Calculated properties

Crystal, Space group, Theory, Calculated band gap [eV]
PbTi2O6, Pbcn, DD-r²SCANH with spin-orbit coupling, 3.66
double perovskite strontium aluminum tantalate, -, DD-RSH-CAM with spin-orbit coupling, 6.48